Calculated properties

hydroxylated α-Al2O3(0001) surface with 15.3 bridging OH groups per nm², N atom (bonded to 2 C and In; accepting an H bond from O; one of 3 alike) of intact adsorbed In(NMe2)3, surface coverage 0.73 nm⁻² by PBEsol ΔSCF on r2SCAN+rVV10 geometries (remark: its lab check passed, but had no case like this) -> BE(N 1s) relative to E_vac of the surface prior to adsorption (single-line experimental calibration) 402.48 eV
NH2- and NH-covered beta-phase Si3N4(10-10) (4.5 and 4.5 per nm², respectively), surface N atom (bonded to 2 Si, and to O of the adsorbate; 2.5 Å below the adsorbate-free surface's top heavy atom) beside adsorbed atomic O, surface coverage 0.76 nm⁻² by PBEsol ΔSCF on r2SCAN+rVV10 geometries (remark: its lab check passed, but had no case like this; at best metastable, as a reacted form is lower; a bond of the surface opens) -> BE(N 1s) relative to E_vac of the surface prior to adsorption (single-line experimental calibration) 402.96 eV, XPS chemical shift of N 1s from the substrate component 1.48 eV
bare Ge(100), with buckled dimers (p(2×2)), N atom (bonded to 2 C and Zr; one of 2 alike) of intact adsorbed Zr(NMe2)4, coverage 0.78 per nm² by r2SCAN ΔSCF on r2SCAN+rVV10 geometries (remark: its lab check passed, but had no case like this) -> BE(N 1s) relative to E_vac of the surface prior to adsorption (single-line experimental calibration) 403.00 eV
fluorine-terminated (101) surface of α-cristobalite SiO2 with 4.9 F atoms/nm², N atom (bonded to 2 C and Zr; one of 3 alike) of intact adsorbed Zr(NMe2)4, surface coverage 0.61 nm⁻² by PBEsol ΔSCF on r2SCAN+rVV10 geometries (remark: its lab check passed, but had no case like this; at best metastable, as a reacted form is lower) -> BE(N 1s) relative to E_vac of the surface prior to adsorption (single-line experimental calibration) 403.68 eV
adsorbate-free Al(111), N atom (in C6H18N3Sn; bonded to 2 C and Sn) of reacted Sn(NMe2)4 (split into C6H18N3Sn (on Al) and C2H6N (on Al)), surface coverage 0.91 nm⁻² by RPBE ΔSCF on r2SCAN+rVV10 geometries (remark: its lab check passed, but had no case like this; other products may be lower; the hole is probably overscreened in this small cell; a charge-transfer final state, so the main line may lie higher) -> binding energy of the N 1s photoemission line (zero at the Fermi level, calibrated using one measured line) 397.74 eV
bare AlN (10-10) substrate, N atom (in C2H6N; bonded to 2 C, and to 2 Al of the surface) of reacted Ta(NMe2)5 (split into C8H24N4Ta (on Al and N) and C2H6N (on Al)), surface coverage 0.59 nm⁻² by r2SCAN ΔSCF on r2SCAN+rVV10 geometries (remark: its lab check passed, but had no case like this; other products may be lower) -> BE(N 1s) relative to E_vac of the surface prior to adsorption (single-line experimental calibration) 403.05 eV, XPS chemical shift of N 1s from the substrate component 1.94 eV, N 1s XPS shift due to initial-state effects, measured from the substrate's own peak 1.56 eV, core-hole screening contribution to the N 1s BE shift relative to the substrate signal 0.38 eV
hydroxylated wurtzite ZnO(0001) surface with 5.6 OH per nm² in bridge sites, N atom (in C4H12GaN2; bonded to 2 C and Ga) of the adsorbed product of the step O-H* + Ga(NMe2)3 → O-Ga(NMe2)2* + HNMe2, surface coverage 0.92 nm⁻² by PBEsol ΔSCF on r2SCAN+rVV10 geometries (remark: its lab check passed, but had no case like this; the slab has an unscreened polarization field; the slab's own field lowers the top's lines by roughly 0.2 eV against the substrate's; the product may have lower forms) -> BE(N 1s) relative to E_vac of the surface prior to adsorption (single-line experimental calibration) 400.98 eV
Si0.5Ge0.5(100)-(2×1), with one Cl on each dimer atom, N atom (bonded to 2 C and Hf, and to Si of the surface) of intact adsorbed Hf(NMe2)4, coverage 0.82 per nm² by r2SCAN ΔSCF on r2SCAN+rVV10 geometries (remark: its lab check passed, but had no case like this; one random arrangement of the alloy; at best metastable, as a reacted form is lower) -> BE(N 1s) relative to E_vac of the surface prior to adsorption (single-line experimental calibration) 404.66 eV